Simulation summary

The band of the rock of CH3 bonded to C (the highest in wavenumber of 3 such; one mode per cell) at the reacting site after the step O-SiMe3* + AlMe2(OiPr) → O-AlMe(OiPr)* + SiMe4 (earlier: SiMe3(NMe2) binds at O-H and loses NMe2 as HNMe2) on OH-terminated α-cristobalite SiO$_2$(101) with 4.9 single Si-OH groups per nm² (1.6 nm² surface cell) was studied in PBEsol (remark: not checked against measurements; the product may have lower forms), where its infrared intensity (per cell, field normal to the surface) equals 0.2 km/mol.